When V_Ge in AgCuCdGeSe4 (I-4) (in the growth regime where the defect forms most readily) is calculated with r²SCAN+rVV10 with HSE06 band edges, the formation energy E_f of the defect with charge +2 for a Fermi level at the top of the valence band is 2.77 eV and the formation energy E_f of the defect with charge -3 for a Fermi level at the top of the valence band is 5.54 eV.